Calculated properties

RPBE run on RuCoNi (100) surface in P21/m, 8.7 Å slab finished: density of states within about 0.2 eV of the Fermi level = 1.544 states/eV per atom, spin polarisation near the Fermi level = -18.96 %, largest spin moment on one atom = 1.540 μB
DFT (PBE) run on SnSi5C6 in Pm finished: electron effective mass = 0.30 electron masses
PBE0@PBE run on Hf3S4Se2 in C2/m, atomically thin sheet, 1-layer finished: calculated smallest direct gap = 2.448 eV
PET-OMat-S (machine-learned potential) run on Hf5ZrTiN7 in R3m finished: bulk modulus = 249 GPa